Simulation summary

We ran MACE-MPA-0 (machine-learned potential) on neutral antisite aluminum on the cobalt sublattice (site 1 of 2) in orthorhombic Ru₂Co₃NiAl₆ (space group Pmmm) (24-atom supercell, elemental reference states) and found that its energy of formation is 1.16 eV.
We ran SCAN+rVV10 on the (010) surface plane of monoclinic Ba₆PtS₅ (space group C2/m) (t_film = 20.1 Å) (remark: doubtful: it includes the strain energy of another functional's geometry) and found that its surface energy is 0.84 J/m2.
When a neutral Ag interstitial in BaSr2Ag6 (space group P6/mmm) (27-atom cell) is calculated with optB88-vdW, the DOS near EF (about ±0.4 eV) is 0.392 states/eV per atom.
We ran HSE06 on trigonal RbNaTeBr₆ (space group P312) and found that its calculated Eg is 3.37 eV.